r2SCAN predicts that orthorhombic CoNbGe (Pnma) has a lattice constant a of 6.314 Å, a lattice constant b of 3.730 Å, a lattice constant c of 7.100 Å, a density of 8.917 g/cm³, a mean distance to the nearest neighbour of 2.442 Å and a shortest distance between two atoms of 2.335 Å. HSE06 gives the V_Ni^{0} defect in orthorhombic Ni2Ti3Si3 (Cmcm) (simulation box of 48 atoms) a density of states within about 0.4 eV of the Fermi level of 0.429 states/eV per atom.